crystal  system  functional  remark  result
the reactant complex of the gas-phase reaction MoF6 + Si(NH2)4 → Mo(NH2)F5 + SiF(NH2)3  singlet; second reactant: a molecular model of an amino group; surface modeled: silicon nitride  ωB97X-D3(BJ)  -  entropy relative to the separated reactants at 298 K and 1 bar -162.1 J/(mol K); net Hirshfeld charge on the first reactant moiety -0.25 e
otherwise Cl-passivated Si(001)-2×1 surface  reaction GeH4(g) → GeH3* + H* (dissociative adsorption) at the two atoms of one dimer (bare Si and bare Si), 2.36 nm² supercell  HSE06-D3(BJ)//r2SCAN+rVV10  r2SCAN+rVV10 missed its lab check on barriers  forward reaction barrier from the adsorbed state 0.27 eV; ETS − E(separated reactants) -0.45 eV; reverse reaction barrier 2.18 eV
bilayer of α-In2Se3-type In2S3 (fourfold side down) on α-In2Se3-type In2S3 (fourfold side up) in AcBbA CbBaC stacking  stacking listed bottom to top, anions in uppercase  LDA  not checked against measurements; a layer's own planes slip at some shifts, so it may keep its form only by symmetry  valence band maximum with respect to the top-surface vacuum level -7.166 eV; CBM vs. vacuum (top surface) -6.270 eV
gas-phase reaction Cu(hfac)(NCMe) → Cu(hfac) + MeCN  NCMe: acetonitrile, hfac: hexafluoroacetylacetonato  CCSD(T)//PBE0-D3(BJ)  -  bond dissociation enthalpy (BDE) at 298 K 136.7 kJ/mol
the reaction Ni(CH3C(CH2)CH3)(tmeda)Cl* → Ni(tmeda)Cl* + CH3C(CH2)CH3* on Al/Ni-terminated NiAl(110)  tmeda: tetramethylethylenediamine  harmonic transition-state theory on RPBE//rev-vdW-DF2  further bonds break past the saddle  base-10 logarithm of the forward reaction rate constant in s⁻¹ at 200 °C 4.7; base-10 logarithm of the forward reaction rate constant in s⁻¹ at 300 °C 6.3; base-10 logarithm of the forward reaction rate constant in s⁻¹ at 400 °C 7.4; log10 of the backward rate constant in site⁻¹ s⁻¹ at 300 °C and unit coverages 1.7
third transition state in the aqueous cleavage of the Si-Si bond of Si(SiH3)2(OH)-SiH3 (a cluster model of silicon) by H2F3⁻  3 further explicit waters, etchant at 1 mol/L, associative path; at this point: Si-F forms and 5 H transfers  ωB97M-V/SMD//B3LYP-D4  -  charge of the central Si in Knizia's intrinsic atomic orbital scheme 1.10 e; IAO charge on the leaving Si -0.09 e
a-In-Ga-O (cation ratio In:Ga = 2:1)  O atom (bonded to 3 In at 2.02 to 2.14 Å), undefected host, quenched structure no. 2  r²SCAN  such values missed their lab check; a learned potential made the glass  NQCC C_Q for ¹⁷O 6.22 MHz; EFG asymmetry parameter η 0.20
hydroxylated α-Al2O3 substrate, (0001) face, bridging OH site density 15.3 nm⁻²  reaction O-H* + WF6 → O-WF5* + HF (first ligand exchange), 1.37 nm² supercell  transition-state theory on rev-vdW-DF2//r2SCAN+rVV10  r2SCAN+rVV10 missed its lab check on barriers; the products lie above the transition state  lg(k/s⁻¹), intermediate → TS, at 100 °C 8.0; lg(k/s⁻¹), intermediate → TS, at 200 °C 9.2; lg(k/s⁻¹), intermediate → TS, at 300 °C 10.0; lg(k/s⁻¹), intermediate → TS, at 400 °C 10.6
the gas-phase dissociative electron attachment e⁻ + ZrF3(OH) → ZrF3 + OH⁻  -  B2GP-PLYP-D3(BJ)//ωB97X-D3(BJ)  not checked against measurements  0 K thermochemical limit for the reaction 3.82 eV
reaction of Al(CH3CH(CH2)CH3)3Cl* with RhCl2* to give Al(CH3CH(CH2)CH3)2Cl* and Rh(CH3CH(CH2)CH3)Cl2* on the Al/Rh-terminated (110) surface of RhAl  -  optB88-vdW//rev-vdW-DF2  this method puts whole depositions too far uphill; an adsorbate has partly split  energy of reaction with all species adsorbed separately -0.74 eV
N on O's site in amorphous In-Ga-Zn oxide (In:Ga:Zn = 2:1:3)  at an O site originally bonded to Zn at 1.88 Å, Zn at 1.92 Å, In at 2.04 Å  r²SCAN  a learned potential made the glass; not checked against measurements, and a related check on crystals missed; a single hole may be bound too weakly; one site in one model; includes a lasting rearrangement of the glass  (+1/0) level's depth below the conduction band minimum -0.22 eV; (+1/0) level relative to the valence band maximum 1.41 eV
a parallel bilayer of boron phosphide on MoS2 midway between AbA Bc and AbA Ca stacking  sites lettered from the bottom, anions in capitals, strained to a common lattice  RPA@PBEsol on r2SCAN+rVV10 geometries  not checked against measurements; sensitive to the layer spacing, which this method didn't relax  energy relative to AbA Bc stacking 22.84 meV per unit cell